Calculated properties

Within r²SCAN, half-Heusler NbIrSn is found to have a total magnetic moment per atom of 0.0 μB per atom.
BaCuSbH (No. 129) was studied in r²SCAN+rVV10, where its total magnetic moment per atom equals 0.0 μB per atom.